Formula  Case  Functional  Remark  Result
Ir(acac)3* ⟶ Ir(acac)2* + acac* over Ir(111) at a precoverage of 3.7 CH3 nm⁻²  1.61 nm² cell, acac: acetylacetonate  r2SCAN+rVV10//rev-vdW-DF2  the same calculation in rev-vdW-DF2 missed its lab check on clean surfaces' barriers; any barrier to entering the layer is left out; DFT didn't follow the whole path  apparent activation energy relative to the gas-phase reactant -0.90 eV
the reaction Rh(EtCp)(cod)* → Rh(cyclo[CCH2CH2CHCHCH2CH2CH])(EtCp)* + H* on Rh(100)  cod: 1,5-cyclooctadiene  RPBE//rev-vdW-DF2  the path may rise further; only an estimate, as no saddle converged; further bonds break past the saddle  apparent activation energy relative to the gas-phase reactant 0.19 eV
the reaction Si2Cl6* → SiCl2SiCl3* + Cl* on Si-terminated PtSi(011) (axes b < a < c) precovered with 3.8 CH3 per nm²  1.58 nm² cell  RPBE//rev-vdW-DF2  DFT didn't follow the whole path  apparent activation energy relative to the gas-phase reactant 1.44 eV; transition-state destabilisation relative to the clean surface, both energies referenced to the gas (positive = less stable) 0.25 eV
reaction NiCp(NO)* → Ni(NO)* + (Cp)* on Al/Ni-terminated NiAl(110) precovered with 10.7 H per nm²  supercell area of 0.94 nm²  optB88-vdW//rev-vdW-DF2  the same calculation in rev-vdW-DF2 missed its lab check on clean surfaces' barriers; the barrier may be too high, as the path starts above the reactants' lowest state; the saddle has no imaginary mode on a rigid slab; the layer rearranges into a higher form than its reference, and a lower one may exist  apparent activation energy relative to the gas-phase reactant 1.22 eV
SiCl4* → SiCl3* + Cl* on F-precovered, Si-terminated NbSi2(10-12) (16.3 F/nm²)  supercell area of 1.53 nm²  RPBE//rev-vdW-DF2  the layer has a lower arrangement that the search missed; the barrier may be too high, as the path starts above the reactants' lowest state; the surface itself rearranges; counts from the reactant's rearranged layer; the top may be too high, as its layer is in a higher form than the reactant's; may include a further rebuilding of the surface  apparent activation energy relative to the gas-phase reactant 4.70 eV; transition-state destabilisation relative to the clean surface, both energies referenced to the gas (positive = less stable) 3.72 eV
the reaction Ru(CH2CHCHCH2)(CO)3* → Ru(CH2CHCHCH2)(CO)2* + CO* on Ru(0001) precovered with 10.1 O per nm²  1.59 nm² cell  RPBE//rev-vdW-DF2  the barrier may be too high, as the path starts above the reactants' lowest state; the saddle has no imaginary mode on a rigid slab  apparent activation energy relative to the gas-phase reactant 1.56 eV
Mo(acac)3* ⟶ Mo(CH3C(O)CC(CH3)O)(acac)2* + H* over Mo(110) at a precoverage of 14.3 Zn nm⁻²  1.75 nm² cell, acac: acetylacetonate  RPBE//rev-vdW-DF2  -  apparent activation energy relative to the gas-phase reactant 3.87 eV
reaction NiCp(NO)* → Ni(NO)* + (Cp)* on Ni/Si-terminated NiSi(111) precovered with 4.3 I per nm²  supercell area of 1.16 nm²  rev-vdW-DF2  this method missed its lab check on clean surfaces' barriers; the saddle has no imaginary mode on a rigid slab; the layer rearranges into a higher form than its reference, and a lower one may exist; DFT didn't follow the whole path; the saddle is mainly another motion than the bond's breaking; further bonds break past the saddle  apparent activation energy relative to the gas-phase reactant -0.45 eV; transition-state destabilisation relative to the clean surface, both energies referenced to the gas (positive = less stable) 1.17 eV
dissociation of adsorbed SiBr3CH3 into SiBr2CH3* and Br* on Si-terminated Mo5Si3(110)  -  rev-vdW-DF2  this method missed its lab check; DFT didn't follow the whole path  apparent activation energy relative to the gas-phase reactant -0.12 eV
the reaction Co(acac)2* → Co(acac)* + acac* on Co/Si-terminated CoSi(100) precovered with 1.9 acac per nm²  1.56 nm² cell, acac: acetylacetonate  RPBE//rev-vdW-DF2  a lower path may have been missed; only an estimate, as no saddle converged  apparent activation energy relative to the gas-phase reactant 3.54 eV
the reaction MoF6* → MoF5* + F* on Si-terminated tetragonal MoSi2(112) precovered with 6.5 CH3 per nm²  1.24 nm² cell  RPBE//rev-vdW-DF2  the layer has a lower arrangement that the search missed; the saddle has no imaginary mode on a rigid slab; the surface itself rearranges; the layer rearranges into a higher form than its reference, and a lower one may exist; may include a further rebuilding of the surface; any barrier to entering the layer is left out; the saddle is mainly another motion than the bond's breaking  apparent activation energy relative to the gas-phase reactant 0.71 eV
AlH(CH3)2* → Al(CH3)2* + H* on Br-precovered, Al-terminated Al3Ta(110) (7.2 Br/nm²)  supercell area of 1.4 nm²  RPBE//rev-vdW-DF2  the layer has a lower arrangement that the search missed; the barrier may be too high, as the path starts above the reactants' lowest state; the saddle has no imaginary mode on a rigid slab; the surface itself rearranges; counts from the reactant's rearranged layer; the top may be too high, as its layer is in a higher form than the reactant's; may include a further rebuilding of the surface; any barrier to entering the layer is left out  apparent activation energy relative to the gas-phase reactant 1.18 eV
SiH3CH3* dissociation to SiH2CH3* and H* on CH3-precovered (10.3 nm⁻²), Si-terminated C54-TiSi2(111)  supercell area of 1.36 nm²  RPBE//rev-vdW-DF2  the layer has a lower arrangement that the search missed; the barrier may be too high, as the path starts above the reactants' lowest state; the surface itself rearranges; counts from the reactant's rearranged layer; may include a further rebuilding of the surface  apparent activation energy relative to the gas-phase reactant 3.39 eV
reaction Ni(CH2CHCH2)(Cp)* → Ni(Cp)* + CH2CHCH2* on Ni-terminated δ-Ni2Si(100) (axes b < a < c) precovered with 2.9 N(CH3)2 per nm²  supercell area of 1.05 nm²  RPBE//rev-vdW-DF2  the surface itself rearranges; the layer rearranges into a higher form than its reference, and a lower one may exist  apparent activation energy relative to the gas-phase reactant 2.29 eV